First-principles data

MnGe₂ (No. 140) / r2SCAN meta-GGA / d ln M/d ln V 1.70 / bulk modulus 87.2 GPa
Ga₅Co₄Ti (No. 123) / r2SCAN meta-GGA / ρ × λ (worst axis) 19.5 ×10⁻¹⁶ Ω m²
MoRh2 (Pnma) / r2SCAN meta-GGA / C_abs/V of a small sphere in water (400–700 nm) 6.2 μm²/μm³ / C_abs/V of a small sphere in water (700–1350 nm) 2.4 μm²/μm³
VCrMn2 (P4/mmm) / r2SCAN meta-GGA / vanadium electric field gradient (Vzz) -1.67 ×10²¹ V/m² / V-site field-gradient asymmetry parameter 0.00 / modulus of the vanadium nuclear quadrupole coupling e²Qq/h 2.11 MHz / highest pure quadrupole resonance frequency of vanadium 0.451 MHz / chromium electric field gradient (Vzz) 1.81 ×10²¹ V/m² / Cr-site field-gradient asymmetry parameter 0.00
BeAs₂ (No. 15) / r²SCAN shifted to the HSE06 gap / RI (long-wavelength limit) 3.30 / high-frequency dielectric constant 10.9 / refractive index n (λ = 589 nm) 3.86 / birefringence in the long-wavelength limit 0.025 / Δn(589 nm) 0.130 / absorption threshold for vertical transitions at α = 1 μm⁻¹ 1.24 eV
orthorhombic LuLaO₃ / r²SCAN shifted to the HSE06 gap / refractive index na at 589 nm 2.01 / nb(589 nm) 1.99 / refractive index nc at 589 nm 2.03
C₁₁H₁₄N₂O₅ (No. 2) / r²SCAN+rVV10 / formation energy per atom -0.23 eV/atom
C₄H₁₂CuN₈ (No. 2) / HSE06 hybrid DFT / calculated direct band gap 3.03 eV
Sc₃ZnN₂ (No. 194) / r2SCAN meta-GGA / PDOS(EF) of zinc 3d orbitals per eV per atom of Zn 0.009 / PDOS(EF) of scandium 3d orbitals per eV per atom of Sc 0.72 / PDOS(EF) of nitrogen 2p orbitals per eV per atom of N 0.041
IrTi₃Se₆ (No. 148), 193Ir Mössbauer spectrum / r2SCAN meta-GGA / δ(Ir) relative to metallic Ir -1.82 mm/s
CrCoAs2 (Pmn21) / r2SCAN meta-GGA / modulus of the cobalt nuclear quadrupole coupling e²Qq/h 19.3 MHz / highest pure quadrupole resonance frequency of cobalt 3.85 MHz
La₃Si₆N₁₁ (No. 100) / r²SCAN shifted to the HSE06 gap / absorption threshold for vertical transitions at α = 1 μm⁻¹ 4.53 eV / calculated E_onset − Eg 0.25 eV / absorption threshold for vertical transitions at α = 10 μm⁻¹ 4.98 eV / α at 589 nm (direct transitions only) 0.00 per μm / maximum theoretical PV efficiency for a 0.5-micrometer-thick absorber (direct absorption only) 0.0 %
Zn₈Au₃Pd (No. 1) / r2SCAN meta-GGA / average Pd Bader charge -0.48 e / average Au Bader charge -0.78 e / average Zn Bader charge 0.35 e
In₁₁Ni₆Y₅ (No. 65) / r2SCAN meta-GGA / In 5p PDOS per atom integrated over occupied states 2.3 / DOS-weighted average of E − EF over occupied In 5p states -3.19 eV
Al₇Ag₂YLa₂ (No. 166) / r2SCAN meta-GGA / lanthanum electric field gradient (Vzz) -3.47 ×10²¹ V/m² / La-site field-gradient asymmetry parameter 0.00 / modulus of the lanthanum nuclear quadrupole coupling e²Qq/h 17.3 MHz / highest pure quadrupole resonance frequency of lanthanum 3.70 MHz / yttrium electric field gradient (Vzz) 2.61 ×10²¹ V/m² / Y-site field-gradient asymmetry parameter 0.00
Rh₂NbTa₅ (No. 115) / r2SCAN meta-GGA / C_abs/V of a small sphere in water (400–700 nm) 9.2 μm²/μm³ / C_abs/V of a small sphere in water (700–1350 nm) 2.9 μm²/μm³
AcLiRbCl₅ (No. 15) / r²SCAN+rVV10 / rubidium electric field gradient (Vzz) 4.90 ×10²¹ V/m² / Rb-site field-gradient asymmetry parameter 0.14 / modulus of the rubidium nuclear quadrupole coupling e²Qq/h 15.8 MHz / highest pure quadrupole resonance frequency of rubidium 7.93 MHz / lithium electric field gradient (Vzz) 0.028 ×10²¹ V/m² / Li-site field-gradient asymmetry parameter 0.81
AlNaAs₂O₇ (No. 14) / HSE06 hybrid DFT / calculated VBM–CBM gap 5.20 eV
RuSrSbO₆ (No. 149) / r2SCAN meta-GGA / K0 103 GPa
InZr₂Sc (No. 123) / r2SCAN meta-GGA / real relative permittivity (n² − k²) at 633 nm -10 / ε2 at 633 nm 20
Ba4ONF2 (P2/m) / r2SCAN meta-GGA / imaginary part of the interband dielectric function at 3 eV 1.5 / imaginary part of the interband dielectric function at 5 eV 3.1
NpBaK₂Te₄ (No. 10) / r²SCAN+rVV10 / me* 5.90 mₑ
Mn₂Ca₁₁N₁₀ (No. 8) / r²SCAN shifted to the HSE06 gap / principal index of refraction at λ = 589 nm with vibration direction 12° from c 2.29 / nb(589 nm) 2.30 / principal refractive index at 589 nm (15° from a) 2.41
Zr5Al2Te2 (Cmce) / r2SCAN meta-GGA / density of states at the Fermi energy 0.42 per eV per atom